Computed values

Q: What does WC give for Y3CoAl3Si2 (P-62m)?
A: The ΔH_f is -0.77 eV per atom.

Task: estimate the PBEsol result for trigonal Cd₂HgS₂Te (P3m1).
Answer: ΔH_f -0.39 eV per atom